crystal; symmetry; functional; paramagnetic DMFT band gap [eV]; DMFT mass enhancement; γ_DMFT per f.u. [mJ/(mol K²)]; instantaneous local moment (DFT+DMFT) [μ_B]; long-lived local magnetic moment (DMFT) [μ_B]
monoclinic Fe3NiAs4; No. 6; PBEsol+DMFT at 600 K with a fixed double counting, paramagnetic; 0.0; 1.89; 44.1; 1.855; 0.74